| Compound | Space group | Method | Electron effective mass [electron masses] |
|---|---|---|---|
| HgZnCd2Be2S6 | Cm | r2SCAN | 0.20 |
| AuCaSrP | F-43m | BEEF-vdW | 0.17 |
| Sr2TeCl2 | P-3m1 | TASK | 0.54 |
| MgCaLi2Cl6 | R3 | optB88-vdW | 0.44 |